Calculated properties

[r²SCAN+rVV10 with HSE06 band edges] single-layer GaSe on a TaSe2 electrode (remark: this method failed a lab check: a barrier's change between two contacts, against spectra): Φ_Bn = 2.06 eV, Φ_Bp = 0.932 eV
[r²SCAN+rVV10 with HSE06 band edges] fcc Pt (111)/cubic HfO2 (111) interface (remark: this method failed a lab check: a barrier's change between two metals on one substrate): Φ_Bn = 2.81 eV, Φ_Bp = 2.62 eV; vs lab value: Pt on HfO2: Schottky barrier for electrons = 3.3 eV (film, from band gap minus valence band offset, XPS), Schottky barrier for holes = 2.8 eV (film, valence band top relative to Pt Fermi level, XPS)
[r²SCAN+rVV10 with HSE06 band edges] Fm-3m Al(111) on R-3m CdCl2(0001) (remark: this method failed a lab check: a barrier's change between two metals on one substrate): Φ_Bn = 0.193 eV, Φ_Bp = 4.67 eV
[r²SCAN+rVV10 with HSE06 band edges] Cmce Ga(100) on P-3m1 MgBe2N2(0001) (remark: this method failed a lab check: a barrier's change between two metals on one substrate): Φ_Bn = 3.90 eV, Φ_Bp = 1.52 eV
[r²SCAN+rVV10 with HSE06 band edges] cubic TiW (110) [bcc (110)]/cubic BP (110) interface (remark: this method failed a lab check: a barrier's change between two metals on one substrate): Φ_Bn = 0.957 eV, Φ_Bp = 0.993 eV
[r²SCAN with HSE06 band edges] Eu on BAs (001) (remark: this method failed a lab check: a barrier's change between two contacts on one III–V crystal; this method failed a lab check: a barrier's change between two nitrides or other such compounds on Si or Ge): Φ_Bn = 1.12 eV, Φ_Bp = 0.638 eV
[r²SCAN+rVV10 with HSE06 band edges] monolayer WSi2N4 on Nb2CS2 (remark: this method failed a lab check: a barrier's change between two contacts, against spectra): Φ_Bn = 2.34 eV, Φ_Bp = 0.356 eV
[r²SCAN+rVV10 with HSE06 band edges] hexagonal Ti (0001)/orthorhombic ZnSiN2 (120) interface (remark: this method failed a lab check: a barrier's change between two metals on one substrate): Φ_Bn = 2.22 eV, Φ_Bp = 2.66 eV